Simulation summary

LaY3Cr4O12 [Pm] by r2SCAN+U → electric field gradient (EFG) V$_{zz}$ at lanthanum nuclei -11.0 ×10²¹ V/m², asymmetry parameter of the electric field gradient at La 0.45, abs(C$_{Q}$) for La 54.8 MHz, highest nuclear quadrupole resonance frequency of lanthanum 11.5 MHz